formula  symmetry  case  method  remark  result
Al₃As₂Sb  #156  Se atom occupying a Sb lattice site (Se_{Sb}) (site 1 of 2), x_Se = 16.7%  PBE  -  cell length a 4.143 Å; unit-cell edge length c 20.56 Å; average of the 4 shortest interatomic distances from the doping site 2.579 Å; atomic volume change ΔΩ/Ω0 -0.859 %
VIr₃  #221  -  rev-vdW-DF2  doubtful: it includes the strain energy of another functional's geometry  formation energy per atom -0.48 eV per atom
ordered Ta₀.₅Nb₀.₅Al₃  #12  -  PBEsol  -  V/N 15.7 Å³/atom
hafnium disilicide  -  (001) thin film, t ≈ 9 Å, outermost Hf atoms replaced with Ta  PBE+SOC  -  work function 4.43 eV